formula	space group	case	method	theoretical direct band gap [eV]
Br<sub>2</sub>CdI<sub>2</sub>Pb	C2/m, monoclinic	shear strain of +2.25% between the [010] and [001] directions	evGW0@r2SCAN	4.186